Calculated properties

Ba2 S1 Se3 Sn1 Sr1 (space group Pm, no. 6) | r2SCAN | ΔE_f: -1.87 eV/atom